Simulation summary

We ran HSE06 at r2SCAN's lattice on Ti on Hf's site next to interstitial H in HfZrO4 (Pc) (polar orthorhombic phase, Hf and Zr in alternate (001) planes, charge -3, C1 symmetry, local vibrational mode: the highest of 3) and found that its harmonic wavenumber is 1538 cm-1.
When an O atom (bonded to 2 In and 2 Zn; 2.76 Å from the defect) at interstitial H (charge +1; as a hydroxyl; nearest metals Zn at 2.3 Å, Ga at 2.5 Å, Ga at 2.6 Å, Zn at 2.7 Å and Ga at 3.1 Å) in amorphous mixed oxide of indium, gallium and zinc in the atomic proportions 1:3:6 is calculated with r²SCAN (remark: not checked against measurements; a learned potential made the glass; without the cell's charged background, about 0.2 eV higher per unit of positive charge; with the core hole its sign may differ), the initial-state O 1s binding-energy shift (relative to its element's mean in the defect-free film) is 0.25 eV and the initial-state O 1s binding-energy shift (relative to the same atom without the defect) is 0.17 eV.
When the step along [3-31] on the (110) surface of WSi2 (C11b structure, unreconstructed, one layer high, from the vicinal (5 4 -3) surface with terraces 10.2 Å wide) is calculated with LDA on rescaled PBEsol geometries (remark: the same calculation in r2SCAN+rVV10 missed its lab check), the step formation energy per period is 1110 meV and the step formation energy per length is 142.0 meV/Å.
When the ligand transfer F* + CCl4 → Cl* + CFCl3, which hands Cl to the added Al atom (originally bonded to 5 F) on α-AlF3(01-12) with a single AlF3 ad-unit (1.92 nm² supercell) is calculated with r2SCAN+rVV10, the zero-point correction to the activation barrier (from the adsorbed state) is -0.03 eV, the zero-point correction to the transition-state energy (relative to the separated reactants) is 0.00 eV, the zero-point correction to the adsorption energy before reaction is 0.02 eV and the zero-point correction to the reaction energy (from the separated reactants to the separated products) is 0.01 eV.
When a surface O atom (bonded to 5 La; 3.3 Å below the adsorbate-free surface's top heavy atom; one of 2 alike) beside reacted H2S (split into SH (on La) and H (on O)) on hydroxylated hexagonal La2O3(0001) (10.0 OH/nm²) (adsorbate coverage of 0.83 per nm²) is calculated with HSE06 ΔSCF on r2SCAN+rVV10 geometries (remark: its lab check passed, but had no case like this; one of several forms of this termination; the surface is metastable, as it has a lower form; other products may be lower; a little less sure, as it converged slowly), the core-level O 1s binding energy (from the vacuum level of the adsorbate-free surface, calibrated to one measured line) is 531.79 eV.
When intact adsorbed CF2 on amorphous Al2O3 with 7.2 F per nm² (coverage 0.90 per nm²) is calculated with r2SCAN on r2SCAN+rVV10 geometries (remark: one small patch, and a learned potential made the glass; the surface is metastable, as it has a lower form; at best metastable, as a reacted form is lower), the shift of the vacuum level by the adsorbate (relative to the adsorbate-free surface) is -0.63 eV.
We ran HISS + transition-state theory with a kT/h prefactor on a threefold-coordinated Si atom with one dangling bond and three N neighbours, near the interface between Si3N4 and GaN(1-100) (4.5 Å into the amorphous Si3N4 from interface 1, total charge 0, reaction: Si• + H2 → Si-H + H) (remark: one path at one site in one model; the released atom ends up bonded, not free; not checked against measurements) and found that its log10 of the zero-point-corrected forward rate per second (at 125 °C) is 8.2 and its log10 of the zero-point-corrected forward rate per second (at 400 °C) is 10.3.
We ran PBEsol ΔSCF on r2SCAN+rVV10 geometries on a surface Ge atom (bonded to 3 Ge, and to O of the adsorbate; 0.7 Å below the adsorbate-free surface's top heavy atom) beside intact adsorbed CF3COOH on unpassivated germanium (100) in the p(2×2) tilted-dimer structure (adsorbate coverage of 0.78 per nm²) (remark: a 3p hole stands in for the 3d one) and found that its core-level Ge 3d5/2 binding energy (from the vacuum level of the adsorbate-free surface, calibrated to one measured line) is 34.03 eV and its core-level Ge 3d5/2 binding-energy shift (relative to the substrate's own line) is 0.20 eV.